| formula | space group | functional | root-mean-square displacement of silver along the c axis at 298 K [Å] | root-mean-square displacement of silver perpendicular to the c axis at 298 K [Å] | root-mean-square displacement of platinum along the c axis at 298 K [Å] | root-mean-square displacement of platinum perpendicular to the c axis at 298 K [Å] | root-mean-square displacement of selenium along the c axis at 298 K [Å] | root-mean-square displacement of selenium perpendicular to the c axis at 298 K [Å] |
|---|---|---|---|---|---|---|---|---|
| AgPt2Se3 | P-3m1 | r2SCAN meta-GGA | 0.114 | 0.136 | 0.118 | 0.084 | 0.121 | 0.098 |